DFT results

Task: estimate the rev-vdW-DF2 result for NaZnN (space group P6<sub>3</sub>/mmc, hexagonal).
Answer: density 4.10 g/cm^3 and DOS at the Fermi level 0.012 per eV per atom

Task: estimate the r²SCAN+rVV10 result for SrLaBr<sub>5</sub> (space group P2<sub>1</sub>/m, monoclinic).
Answer: density 4.39 g/cm^3, energy above the convex hull of competing phases 82 meV/atom and energy of cohesion 4.21 eV per atom

Q: What does r²SCAN+rVV10 give for K<sub>3</sub>SbS<sub>4</sub> (space group I-43m, cubic)?
A: The density is 2.72 g/cm^3, the energy above the convex hull of competing phases is 6 meV/atom and the energy of cohesion is 3.31 eV per atom.

Task: estimate the r²SCAN result for YPtGe<sub>2</sub> (space group Immm, orthorhombic).
Answer: density 9.23 g/cm^3, energy above the convex hull of competing phases -9 meV/atom, energy of cohesion 5.33 eV per atom and DOS at the Fermi level 0.27 per eV per atom

Q: What does r²SCAN give for Ra<sub>2</sub>AuSb (space group Fm-3m, cubic)?
A: The density is 8.39 g/cm^3, the energy above the convex hull of competing phases is 6 meV/atom and the energy of cohesion is 3.23 eV per atom.

Q: What does r²SCAN+rVV10 give for rocksalt BaTe?
A: The density is 5.10 g/cm^3, the energy above the convex hull of competing phases is -314 meV/atom and the energy of cohesion is 4.48 eV per atom.
Measurements on it find a density of 5.13 g/cm³ (298 K) and a cohesive energy of 707 kJ/mol (heats of formation).

Q: What does r²SCAN+rVV10 give for CaI<sub>2</sub> (space group Fd-3m, cubic)?
A: The density is 3.98 g/cm^3, the energy above the convex hull of competing phases is -700 meV/atom and the energy of cohesion is 3.55 eV per atom.
In the lab, CaI2 (P-3m1) shows a cohesive energy of 227.5 kcal/mol (298 K). In the lab, CaI2 (hexagonal, P-3m1) shows a density of 3.96 g/cm³.

Q: What does PBEsol give for LiAlF4 (space group P21/c)?
A: The density is 3.09 g/cm^3.

Q: What does PBE give for W<sub>4</sub>Al (space group I4/m, tetragonal)?
A: The density is 15.93 g/cm^3, the energy above the convex hull of competing phases is 57 meV/atom, the energy of cohesion is 7.40 eV per atom and the DOS at the Fermi level is 0.50 per eV per atom.

Q: What does r²SCAN give for MgHg2TeO6 (space group R-3)?
A: The density is 9.00 g/cm^3, the energy above the convex hull of competing phases is 18 meV/atom and the energy of cohesion is 3.43 eV per atom.

Q: What does r²SCAN give for LaPb<sub>2</sub> (space group Cmmm, orthorhombic)?
A: The density is 9.78 g/cm^3, the energy above the convex hull of competing phases is -2 meV/atom, the energy of cohesion is 3.85 eV per atom and the DOS at the Fermi level is 0.58 per eV per atom.

Task: estimate the r²SCAN+U result for La<sub>2</sub>CoGaO<sub>6</sub> (space group R-3, rhombohedral).
Answer: density 7.34 g/cm^3